First-principles data

When an inhibitor layer of diethyl sulfide (bound by Et2S → C2H5S* + C2H5*) on pristine W(110) (supercell area 1.48 nm², surface density 0.7 molecules per nm²) is calculated with r²SCAN+rVV10, the mean surface-adsorbate S-W bond length is 2.43 angstrom, the mean Q_Bader of a molecule's largest adsorbed fragment is -0.63 e and the Δμz of the cell relative to the uninhibited surface, with z along the outward normal and positive meaning positive end outward is 0.85 e Å.